DFT results

According to LAK on r2SCAN geometries, an O atom (neighbours In at 2.08 Å (which has 5 O), Zn at 2.10 Å (5 O), In at 2.13 Å (5 O); 2.58 Å from the defect) at an O vacancy (charge +1; the missing O was bonded to 2 In, 1 Ga and 1 Zn; nearest metals Zn at 1.8 Å, In at 2.0 Å, Ga at 2.1 Å, In at 3.1 Å and Ga at 3.6 Å) in non-crystalline InGaZnO₄ formed by cooling at 3 kelvin per picosecond (remark: a learned potential made the glass; it may ionize in a larger cell; this form is never the stable one in HSE06) has a N_s↑ − N_s↓ in the atom's PAW sphere of 0.004 electrons and a p component of the local spin magnetization in the PAW sphere of 0.058 electrons.
At the RPBE//rev-vdW-DF2 level, the reaction Ru(tmm)(CO)3* → Ru(CH2C(CH)CH2)(CO)3* + H* on Ru(0001) precovered with 10.1 O per nm² (1.59 nm² cell, tmm: trimethylenemethane) shows a saddle-point energy with respect to the gaseous reactant of 2.27 eV and a ΔE_a,app (covered − clean), with gas-phase reference states of 2.75 eV.
At the DFT (r2SCAN) level, an O atom (bonded to 1 In and 3 Zn; 2.74 Å from the defect) at an O vacancy (charge +2; the missing O was bonded to 2 In and 2 Zn; nearest metals In at 2.2 Å, Zn at 2.3 Å, Zn at 2.4 Å, In at 2.6 Å and Zn at 3.4 Å) in a-InZnO (In:Zn = 1:2) (remark: not checked against measurements; a learned potential made the glass; includes a lasting rearrangement of the glass; without the cell's charged background, about 0.2 eV higher per unit of positive charge; with the core hole its sign may differ) shows an initial-state O 1s core-level binding energy shift relative to the O average in the defect-free film of 0.06 eV and a ΔE_B(O 1s, initial state) with respect to the same site in the defect-free cell of 0.41 eV.
According to ωB97M-V//r2SCAN+rVV10, Sn(NMe2)4 adsorbed on hydroxylated anatase TiO2(001), with 4.7 terminal OH per nm² (adsorbed as the whole molecule, 0.78 per square nanometre) (remark: not checked against measurements; the real surface's reconstruction is left out) has an adsorption energy, negative when adsorption is favourable of -1.82 eV.
According to rev-vdW-DF2//r2SCAN+rVV10, the reaction [C4H7O]* + Ru(chd)(CO)3 → [C4H7O]Ru(chd)(CO)2* + CO (Ru(chd)(CO)3 = tricarbonyl(1,3-cyclohexadiene)ruthenium) at a full inhibitor layer of butanal (bound by butanal → C4H7O* + ½ H2; 5.6 per nm²), less one molecule per cell, on TiN(100) (clean surface) (1.78 nm² surface unit cell) (remark: not checked against measurements; its electronic state is in doubt) has an activation energy E_a referenced to the adsorbed state of 2.76 eV.
At the r2SCAN-D4/SMD//B3LYP-D4 level, the breaking of the Si-N bond in a cluster model of SiCN, Si(CH₃)₂(NH₂)-NHSiH₃, on reaction with F⁻ in the aqueous phase (microsolvated by 3 extra waters, 1 mol/L etchant, associative route) (remark: this method missed its lab check; ωB97M-V's Si-N barriers are far below those from measured etch rates) shows a free energy of activation ΔG_act (25 °C, max. rise from reactants or any prior minimum) of 84.2 kJ mol⁻¹ and a log10(k_Eyring/s⁻¹) per bond at 25 °C with 1 mol/L etchant of -2.0.
According to ωB97M-V//r2SCAN+rVV10, the SiH₃(NiPr₂) adsorption complex on OH-covered amorphous SiO₂, with 4.1 OH groups/nm² (adsorbed as the whole molecule, 0.69 per square nanometre) (remark: the same calculation in r2SCAN+rVV10 missed its lab check; one small patch, and a learned potential made the glass; the surface is metastable, as it has a lower form; at best metastable, as a reacted form is lower in r2SCAN+rVV10) has an adsorption energy, negative when adsorption is favourable of -0.86 eV.
At the r2SCAN+rVV10 level, the reaction Si2H6(g) → Si2H5* + H* (dissociative adsorption) at the two atoms of one dimer (bare Si and bare Si) on clean (001)-oriented Si₀.₅Ge₀.₅ surface with a 2×1 surface unit cell (surface cell area 2.46 nm²) (remark: one random arrangement of the alloy) shows a ZPE shift of the forward reaction barrier, from the adsorbed state of -0.01 eV, a ZPE correction to the transition state energy, referenced to the separated reactants of 0.01 eV, a zero-point correction to E_ads before reaction of 0.02 eV and a ZPE correction to the reaction energy, separated reactants → product of 0.04 eV.